DFT results

Y₃Pt₄Ge₄ [Immm] by r2SCAN → modulus of elasticity in shear 73.1 GPa, modulus of elasticity in tension 187 GPa, Poisson coefficient 0.28, ρ 10.9 g/cm3, inverse volume compressibility 142 GPa, elastic anisotropy (universal index) 0.07
Na4MnPu3S8 [R-3m] by r2SCAN → DOS at EF with SOC 0.61 per eV per atom